beta-Si3N4 (P63/m), Ge on Si's site next to a vacancy of N, charge -2, spin 1/2, on the N site with 3 Si at a mean 1.74 Å, about Cs symmetry, nucleus: N with 3 Si at 1.73 to 1.74 Å, 3.52 Å from the atom with the most spin, mean of 2 alike; r2SCAN on HSE06 geometries; ¹⁴N nuclear quadrupole coupling constant -2.21 MHz; net unpaired spin inside the atomic Voronoi polyhedron 0.011 electrons